Simulation summary

1. Si–Ge bond cleavage in SiH(GeH3)F-GeH3 (a cluster model of SiGe) by F⁻ in aqueous solution, 3 further explicit waters, etchant at 1 mol/L, an alternative to the lowest path found, associative path: ωB97M-V/SMD//B3LYP-D4 (remark: this method missed its lab check; rough, as a constrained structure stands in for a saddle; ωB97M-V's barriers for Ge and SiGe are far above those from measured etch rates) effective activation Gibbs energy at 25 °C (maximum rise above the lowest preceding minimum, reactants included) 42.7 kJ mol⁻¹
2. Ge–Si bond oxidation in Ge(OH)2F-SiH3 (SiGe cluster model) by aqueous H2O2, 3 further explicit waters, etchant at 1 mol/L, multistep oxidation: LC-ωPBE-D3(BJ)/SMD//B3LYP-D4 (remark: this method missed its lab check; ωB97M-V's barriers for Ge and SiGe are far above those from measured etch rates) effective activation Gibbs energy at 25 °C (maximum rise above the lowest preceding minimum, reactants included) 106.5 kJ mol⁻¹, log10 of the Eyring rate constant per bond (s⁻¹) at 25 °C and 1 M etchant -5.9
3. cleavage of the Si–O bond in Si(CH3)2(OH)-OSi(OH)3, a molecular model of low-k organosilicate glass, by aqueous HF, 3 further explicit waters, etchant at 1 mol/L, associative path: r²SCAN-D4/SMD//B3LYP-D4 (remark: this method missed its lab check) effective activation Gibbs energy at 25 °C (maximum rise above the lowest preceding minimum, reactants included) 76.9 kJ mol⁻¹, log10 of the Eyring rate constant per bond (s⁻¹) at 25 °C and 1 M etchant -0.7
4. reaction of the OH⁻ anion with In(OH)2(H2O)–SbH2 (model compound for InSb) that cleaves the In–Sb linkage in water, 3 further explicit waters, etchant at 1 mol/L, hydrolysis: LC-ωPBE-D3(BJ)/SMD//B3LYP-D4 (remark: this method missed its lab check; the metal has fewer neighbors than in many solids, so may react far more easily than its film; the metal may hold too few waters; ωB97M-V's barriers on metals are below measured ones) effective activation Gibbs energy at 25 °C (maximum rise above the lowest preceding minimum, reactants included) 120.9 kJ mol⁻¹, log10 of the Eyring rate constant per bond (s⁻¹) at 25 °C and 1 M etchant -8.4
5. Ge–Ge bond oxidation in GeH(GeH3)2-GeH3 (a germanium cluster model) by H2O2 in aqueous solution, 3 further explicit waters, etchant at 1 mol/L, one-step oxidation: PBE0-D3(BJ)/SMD//B3LYP-D4 (remark: this method missed its lab check; B3LYP-D4 and ωB97M-V disagree, so the saddle may be misplaced; ωB97M-V's barriers for Ge and SiGe are far above those from measured etch rates) effective activation Gibbs energy at 25 °C (maximum rise above the lowest preceding minimum, reactants included) 151.3 kJ mol⁻¹, log10 of the Eyring rate constant per bond (s⁻¹) at 25 °C and 1 M etchant -13.7
6. splitting of the germanium–hydrogen bond of Ge(SiH3)F2–H (a cluster mimicking SiGe) by the HF2⁻ anion in water, 3 further explicit waters, etchant at 1 mol/L, associative path: ωB97M-V/SMD//B3LYP-D4 (remark: this method missed its lab check; ωB97M-V's barriers for Ge and SiGe are far above those from measured etch rates) effective activation Gibbs energy at 25 °C (maximum rise above the lowest preceding minimum, reactants included) 103.8 kJ mol⁻¹, log10 of the Eyring rate constant per bond (s⁻¹) at 25 °C and 1 M etchant -5.4, Eyring log(k2/M⁻¹ s⁻¹) per bond at 25 °C and infinite dilution -5.4
7. Si–O bond cleavage in SiF3-OSi(OSiH3)3 (a cluster model of SiO2) by F⁻ in aqueous solution, 3 further explicit waters, etchant at 1 mol/L, associative path: r²SCAN-D4/SMD//B3LYP-D4 (remark: this method missed its lab check) effective activation Gibbs energy at 25 °C (maximum rise above the lowest preceding minimum, reactants included) 32.0 kJ mol⁻¹, log10 of the Eyring rate constant per bond (s⁻¹) at 25 °C and 1 M etchant 7.2
8. hydrolysis of the Ge–Si bond in the SiGe cluster model GeHF2-SiH3 by H2O in aqueous solution, 3 further explicit waters, in pure water, an alternative to the lowest path found, associative path: PBE0-D3(BJ)/SMD//B3LYP-D4 (remark: this method missed its lab check; rough, as a constrained structure stands in for a saddle; ωB97M-V's barriers for Ge and SiGe are far above those from measured etch rates) effective activation Gibbs energy at 25 °C (maximum rise above the lowest preceding minimum, reactants included) 166.6 kJ mol⁻¹
9. the aqueous cleavage of the Al-O bond of [Al(OH)3-OSi(OH)3]⁻ (a cluster model of a silicate of Al) by F⁻, 3 further explicit waters, etchant at 1 mol/L, a path on which the metal first binds the new group: ωB97M-V/C-PCM//B3LYP-D4 (remark: this method missed its lab check; continuum solvation is poor at so high a charge; the metal has fewer neighbors than in many solids, so may react far more easily than its film; the metal may hold too few waters; ωB97M-V's barriers on metals are below measured ones; forms with a further bridge, which can be much lower, were left out) effective activation Gibbs energy at 25 °C (maximum rise above the lowest preceding minimum, reactants included) 47.6 kJ mol⁻¹, log10 of the Eyring rate constant per bond (s⁻¹) at 25 °C and 1 M etchant 4.5
10. the aqueous cleavage of the Si-Ge bond of SiH2(GeH3)-GeH3 (a cluster model of SiGe) by HF with HCl, 3 further explicit waters, etchant at 1 mol/L, its parts already together, direct path with no adduct: ωB97M-V/SMD//B3LYP-D4 (remark: this method missed its lab check; ωB97M-V's barriers for Ge and SiGe are far above those from measured etch rates) effective activation Gibbs energy at 25 °C (maximum rise above the lowest preceding minimum, reactants included) 116.1 kJ mol⁻¹, log10 of the Eyring rate constant per bond (s⁻¹) at 25 °C and 1 M preassociated etchant -7.5
11. Si–C bond cleavage in the SiC or SiCO cluster model Si(OH)3-CH2SiH3 by HF in aqueous solution, 1 further explicit water, etchant at 1 mol/L, dissociative path: r²SCAN-D4/SMD//B3LYP-D4 (remark: this method missed its lab check) effective activation Gibbs energy at 25 °C (maximum rise above the lowest preceding minimum, reactants included) 144.1 kJ mol⁻¹, log10 of the Eyring rate constant per bond (s⁻¹) at 25 °C and 1 M etchant -12.5
12. the aqueous oxidation of the Ge-Ge bond of Ge(GeH3)(SiH3)(OH)-GeH3 (a cluster model of SiGe) by HO2⁻, 3 further explicit waters, etchant at 1 mol/L, an alternative to the lowest path found, multistep oxidation: r²SCAN-D4/SMD//B3LYP-D4 (remark: this method missed its lab check; rough, as a constrained structure stands in for a saddle; ωB97M-V's barriers for Ge and SiGe are far above those from measured etch rates) effective activation Gibbs energy at 25 °C (maximum rise above the lowest preceding minimum, reactants included) 37.8 kJ mol⁻¹
13. aqueous cleavage of the Ge-O bond of Ge(GeH3)3-OGeH3 (a cluster model of germanium's native oxide) by OH⁻, 3 further explicit waters, etchant at 1 mol/L, associative path: PBE0-D3(BJ)/SMD//B3LYP-D4 (remark: this method missed its lab check; rough, as its top isn't a saddle) effective activation Gibbs energy at 25 °C (maximum rise above the lowest preceding minimum, reactants included) 39.5 kJ mol⁻¹, log10 of the Eyring rate constant per bond (s⁻¹) at 25 °C and 1 M etchant 5.9
14. Ge–H oxidation reaction of Ge(GeH3)2(OH)-H (a model cluster for germanium) with the HO2⁻ ion in aqueous solution, 3 further explicit waters, etchant at 1 mol/L, one-step oxidation: r²SCAN-D4/SMD//B3LYP-D4 (remark: this method missed its lab check; B3LYP-D4 and ωB97M-V disagree, so the saddle may be misplaced; ωB97M-V's barriers for Ge and SiGe are far above those from measured etch rates) effective activation Gibbs energy at 25 °C (maximum rise above the lowest preceding minimum, reactants included) 63.1 kJ mol⁻¹, log10 of the Eyring rate constant per bond (s⁻¹) at 25 °C and 1 M etchant 1.7
15. aqueous etch step in which acetic acid breaks the Sn-O bond of the SnO2 model cluster Sn(OH)3-OSn(OH)3, 3 further explicit waters, etchant at 1 mol/L, an alternative to the lowest path found, a path on which the metal first binds the new group: ωB97M-V/SMD//B3LYP-D4 (remark: this method missed its lab check; the metal has fewer neighbors than in many solids, so may react far more easily than its film; the metal may hold too few waters; ωB97M-V's barriers on metals are below measured ones; forms with a further bridge, which can be much lower, were left out) effective activation Gibbs energy at 25 °C (maximum rise above the lowest preceding minimum, reactants included) 52.3 kJ mol⁻¹
16. HF-mediated Si–O bond scission in the SiO2 model cluster Si(OH)3-OSiH3 in water, 3 further explicit waters, etchant at 1 mol/L, associative path: ωB97M-V/SMD//B3LYP-D4 (remark: this method missed its lab check) effective activation Gibbs energy at 25 °C (maximum rise above the lowest preceding minimum, reactants included) 56.7 kJ mol⁻¹, log10 of the Eyring rate constant per bond (s⁻¹) at 25 °C and 1 M etchant 2.9, Eyring log(k2/M⁻¹ s⁻¹) per bond at 25 °C and infinite dilution 2.9
17. the aqueous cleavage of the Si-O bond of Si(OH)F2-OSiH3 (a cluster model of SiO2) by water (helped by H3PO4), 3 further explicit waters, etchant at 1 mol/L, associative path: ωB97M-V/C-PCM//B3LYP-D4 (remark: this method missed its lab check) effective activation Gibbs energy at 25 °C (maximum rise above the lowest preceding minimum, reactants included) 68.8 kJ mol⁻¹, log10 of the Eyring rate constant per bond (s⁻¹) at 25 °C and 1 M etchant 0.7
18. H3O⁺-mediated Ge–Te bond hydrolysis in GeH2(OH)–TeGeH3 (GeTe cluster model) in aqueous solution, 3 further explicit waters, etchant at 1 mol/L, direct path with no adduct: LC-ωPBE-D3(BJ)/SMD//B3LYP-D4 (remark: this method missed its lab check; probably too high, as the hydronium must stay beside the bond) effective activation Gibbs energy at 25 °C (maximum rise above the lowest preceding minimum, reactants included) 103.1 kJ mol⁻¹, log10 of the Eyring rate constant per bond (s⁻¹) at 25 °C and 1 M etchant -5.3
19. the aqueous cleavage of the Si-C bond of Si(OH)3-CH=CH2 (a cluster model of a low-k film, as made or after a plasma) by acid hydrolysis with H3O⁺, 3 further explicit waters, etchant at 1 mol/L, direct path with no adduct: LC-ωPBE-D3(BJ)/SMD//B3LYP-D4 (remark: this method missed its lab check; probably too high, as the hydronium must stay beside the bond) effective activation Gibbs energy at 25 °C (maximum rise above the lowest preceding minimum, reactants included) 142.9 kJ mol⁻¹, log10 of the Eyring rate constant per bond (s⁻¹) at 25 °C and 1 M etchant -12.2
20. Ga–O bond cleavage in Ga(OH)F(H2O)-OGa(OH)2(H2O) (a cluster model of Ga2O3) by HF together with H3O⁺ in aqueous solution, 3 further explicit waters, etchant at 1 mol/L, its parts already together, an alternative to the lowest path found, a path on which the metal first binds the new group: ωB97M-V/C-PCM//B3LYP-D4 (remark: this method missed its lab check; the metal has fewer neighbors than in many solids, so may react far more easily than its film; the metal may hold too few waters; ωB97M-V's barriers on metals are below measured ones; forms with a further bridge, which can be much lower, were left out) effective activation Gibbs energy at 25 °C (maximum rise above the lowest preceding minimum, reactants included) 73.0 kJ mol⁻¹
21. the aqueous cleavage of the Sn-O bond of Sn(OH)3-OSn(OH)3 (a cluster model of SnO2) by H2SO4, 3 further explicit waters, etchant at 1 mol/L, its parts already together, a path on which the metal first binds the new group: LC-ωPBE-D3(BJ)/SMD//B3LYP-D4 (remark: this method missed its lab check; the metal has fewer neighbors than in many solids, so may react far more easily than its film; the metal may hold too few waters; ωB97M-V's barriers on metals are below measured ones; forms with a further bridge, which can be much lower, were left out) effective activation Gibbs energy at 25 °C (maximum rise above the lowest preceding minimum, reactants included) 53.5 kJ mol⁻¹, log10 of the Eyring rate constant per bond (s⁻¹) at 25 °C and 1 M preassociated etchant 3.4
22. the aqueous cleavage of the Si-Ge bond of Si(OSiH3)3-GeH3 (a cluster model of SiGe under its native oxide) by F⁻, 3 further explicit waters, etchant at 1 mol/L, associative path: LC-ωPBE-D3(BJ)/SMD//B3LYP-D4 (remark: this method missed its lab check; rough, as its top isn't a saddle; ωB97M-V's barriers for Ge and SiGe are far above those from measured etch rates) effective activation Gibbs energy at 25 °C (maximum rise above the lowest preceding minimum, reactants included) 69.8 kJ mol⁻¹, log10 of the Eyring rate constant per bond (s⁻¹) at 25 °C and 1 M etchant 0.6
23. Si–O cleavage reaction of SiH3-OH with HF2⁻ (solvent: water), 3 further explicit waters, etchant at 1 mol/L, associative path: r²SCAN-D4/SMD//B3LYP-D4 (remark: this method missed its lab check) effective activation Gibbs energy at 25 °C (maximum rise above the lowest preceding minimum, reactants included) 46.6 kJ mol⁻¹, log10 of the Eyring rate constant per bond (s⁻¹) at 25 °C and 1 M etchant 4.6
24. the aqueous cleavage of the Si-C bond of Si(OSiH3)2(OH)-CH3 (a cluster model of a low-k organosilicate) by HF2⁻, 3 further explicit waters, etchant at 1 mol/L, an alternative to the lowest path found, associative path: ωB97M-V/SMD//B3LYP-D4 (remark: this method missed its lab check) effective activation Gibbs energy at 25 °C (maximum rise above the lowest preceding minimum, reactants included) 162.5 kJ mol⁻¹
25. aqueous cleavage of the Si-O bond of Si(OH)2-O in the ring Si(OH)2O(Si(OH)2O) (a cluster model of strained SiO2) by HF, 3 further explicit waters, etchant at 1 mol/L, associative path: LC-ωPBE-D3(BJ)/SMD//B3LYP-D4 (remark: this method missed its lab check) effective activation Gibbs energy at 25 °C (maximum rise above the lowest preceding minimum, reactants included) 28.2 kJ mol⁻¹, log10 of the Eyring rate constant per bond (s⁻¹) at 25 °C and 1 M etchant 7.8
26. cleavage of the Si-N bond in Si(NH2)2F-NHSiH3 (a Si3N4 model cluster) by aqueous F⁻, 2 further explicit waters, etchant at 1 mol/L, a second alternative to the lowest path found, associative path: LC-ωPBE-D3(BJ)/SMD//B3LYP-D4 (remark: this method missed its lab check; ωB97M-V's Si-N barriers are far below those from measured etch rates) effective activation Gibbs energy at 25 °C (maximum rise above the lowest preceding minimum, reactants included) 80.9 kJ mol⁻¹
27. H3PO4-assisted hydrolysis of the Si–N bond in the silicon nitride cluster model Si(NH2)F2-NHSiH3 in aqueous solution, 3 further explicit waters, etchant at 1 mol/L, an alternative to the lowest path found, associative path: r²SCAN-D4/SMD//B3LYP-D4 (remark: this method missed its lab check; ωB97M-V's Si-N barriers are far below those from measured etch rates) effective activation Gibbs energy at 25 °C (maximum rise above the lowest preceding minimum, reactants included) 46.9 kJ mol⁻¹
28. the aqueous cleavage of the Si-O bond of Si(OH)3-OH by HF with HCl, 3 further explicit waters, etchant at 1 mol/L, its parts already together, associative path: r²SCAN-D4/SMD//B3LYP-D4 (remark: this method missed its lab check) effective activation Gibbs energy at 25 °C (maximum rise above the lowest preceding minimum, reactants included) 52.6 kJ mol⁻¹, log10 of the Eyring rate constant per bond (s⁻¹) at 25 °C and 1 M preassociated etchant 3.6
29. the aqueous cleavage of the Si-N bond of Si(NH2)3-NHSiH3 (a cluster model of silicon nitride) by H3PO4 with H3O⁺, 3 further explicit waters, etchant at 1 mol/L, its parts already together, associative path: r²SCAN-D4/SMD//B3LYP-D4 (remark: this method missed its lab check; probably overstates the barrier, as another protonated group would leave first; ωB97M-V's Si-N barriers are far below those from measured etch rates) effective activation Gibbs energy at 25 °C (maximum rise above the lowest preceding minimum, reactants included) 40.1 kJ mol⁻¹, log10 of the Eyring rate constant per bond (s⁻¹) at 25 °C and 1 M preassociated etchant 5.8
30. water attack on Si(GeH3)2(OH)–H (molecular model of SiGe) with Si–H bond scission in the aqueous phase, 3 further explicit waters, in pure water, an alternative to the lowest path found, direct path with no adduct: LC-ωPBE-D3(BJ)/SMD//B3LYP-D4 (remark: this method missed its lab check) effective activation Gibbs energy at 25 °C (maximum rise above the lowest preceding minimum, reactants included) 109.5 kJ mol⁻¹
31. Si-O cleavage by aqueous HO2⁻ (O-O bond preserved) in a Si(OH)3-OSiH3 cluster representing SiO2, 3 further explicit waters, etchant at 1 mol/L, associative path: LC-ωPBE-D3(BJ)/SMD//B3LYP-D4 (remark: this method missed its lab check) effective activation Gibbs energy at 25 °C (maximum rise above the lowest preceding minimum, reactants included) 71.7 kJ mol⁻¹, log10 of the Eyring rate constant per bond (s⁻¹) at 25 °C and 1 M etchant 0.2
32. hydrolysis of the In–As bond in the InAs cluster model InCl2(H2O)-AsH2 by H2O in aqueous solution, 3 further explicit waters, in pure water, hydrolysis: ωB97M-V/SMD//B3LYP-D4 (remark: this method missed its lab check; the metal has fewer neighbors than in many solids, so may react far more easily than its film; the metal may hold too few waters; ωB97M-V's barriers on metals are below measured ones) effective activation Gibbs energy at 25 °C (maximum rise above the lowest preceding minimum, reactants included) 92.2 kJ mol⁻¹, log10 k (Eyring, per bond, k in s⁻¹, 25 °C, pure water) -3.4